CaPbTeS (No. 123) | DFT-r2SCAN | elastic constant C44: 17.57 GPa | energy of mixing from CaPbTe2 and CaPbS2 in the P4/mmm structure: 109.0 meV/atom | Poisson's ratio (Hill average): 0.255 | longitudinal speed of sound in a polycrystal: 3.853 km/s | transverse speed of sound in a polycrystal: 2.209 km/s | elastic Debye temperature: 235.8 K
SrFeO2Cl (No. 12), (100) facet, 9.5 Å thin film | DFT-HSE06 (remark: not the ground state) | mean distance to the nearest neighbour: 2.179 Å | distance between the film's outermost nuclei: 8.918 Å | shortest distance between two atoms: 1.720 Å
MnAl, (100)-cut slab, approximately 8 Å thick, indexed in the ordered unit cell, with Ga on the outermost Al sites | DFT (LDA) | density of states within about 0.2 eV of the Fermi level: 0.803 states/eV per atom | spin polarisation near the Fermi level: -32.92 % | largest spin moment on one atom: 2.564 μB
Sr4HfTiO8 (No. 65) | DFT-r2SCAN (remark: doubtful) | hole mass (harmonic mean over directions): 1.549 m_e